First-principles data

When a Si dangling bond (backed by three N) (charge -1; 2.3 Å into the amorphous Si3N4 from the interface; nearest its centre are Si at 0.0 Å, N at 1.9 Å and N at 1.9 Å) in a stack of Si₃N₄ with an overlayer of SiO₂ (model 2) is calculated with PBEsol on HSE06 geometries (remark: atoms' shifts narrowly missed their lab check; one small model of the interface), the defect-induced initial-state N 1s CLS of a single atom at 3.3 Å from the centre of the defect is -0.65 eV, the defect-induced initial-state Si 2p CLS of a single atom at 3.4 Å from the centre of the defect is -0.80 eV, the defect-induced initial-state N 1s CLS of a single atom at 3.4 Å from the centre of the defect is -0.67 eV, the defect-induced initial-state O 1s CLS of a single atom at 3.4 Å from the centre of the defect is -0.64 eV, the defect-induced initial-state N 1s CLS of a single atom at 3.7 Å from the centre of the defect is -0.61 eV and the change in N 1s binding energy on introducing the defect (initial-state model, single atom, lower in value of 2 kinds of site 4.0 Å from the defect centre) is -0.53 eV.

When C on O's site (2.2 Å into the monoclinic HfO2(010) from the electrode's outer plane; nearest its centre are C at 0.0 Å, Ti at 2.0 Å and Hf at 2.1 Å) in a stack of m-phase HfO₂(010) film between TiN(001) contacts is calculated with PBEsol on r2SCAN geometries (remark: atoms' shifts narrowly missed their lab check; one small model of the interface; the stack has a lower, rebuilt form; includes a wider rearrangement of the stack), the change in N 1s binding energy on introducing the defect (initial-state model, single atom, lower in value of 2 kinds of site 3.0 Å from the defect centre) is -0.06 eV, the average initial-state N 1s BE shift due to the defect for the 2 atoms in the higher-valued of 2 groups 3.0 Å from its center is 0.01 eV, the defect-induced initial-state O 1s CLS of a single atom at 3.0 Å from the centre of the defect is 0.67 eV, the change in O 1s binding energy on introducing the defect (initial-state model, single atom, lower in value of 2 kinds of site 3.1 Å from the defect centre) is -0.21 eV, the defect-induced O 1s core-level binding energy shift (initial-state approximation, single atom at 3.1 Å from the defect centre, higher-valued of 2 groups there) is 0.55 eV and the defect-induced initial-state N 1s CLS of a single atom at 3.1 Å from the centre of the defect is -0.11 eV.